| formula | system | method | remark | defect-induced Ga 2p core-level binding-energy shift without final-state effects, for an individual atom 1.6 Å from the defect centre [eV] | defect-induced Al 2p core-level binding-energy shift without final-state effects, for an individual atom 2.3 Å from the defect centre [eV] | defect-induced Al 2p core-level binding-energy shift without final-state effects, for an individual atom 2.4 Å from the defect centre [eV] | defect-induced O 1s core-level binding-energy shift without final-state effects, for an individual atom 2.6 Å from the defect centre [eV] | defect-induced O 1s core-level binding-energy shift without final-state effects, for an individual atom 2.7 Å from the defect centre [eV] | defect-induced N 1s core-level binding-energy shift without final-state effects, for an individual atom 2.8 Å from the defect centre [eV] |
|---|---|---|---|---|---|---|---|---|---|
| Al2O3/GaN(0001) stack | O vacancy with added H (charge +1; 0.7 Å into the amorphous Al2O3 from the interface at the Ga face (0001) of GaN; nearest its centre are H at 0.0 Å, Ga at 1.6 Å and Al at 2.3 Å) in a stack | PBEsol on HSE06 geometries | atoms' shifts narrowly missed their lab check; one small model of the interface; the glass has partly ordered | 0.67 | 0.65 | 0.98 | 0.51 | 0.71 | 0.33 |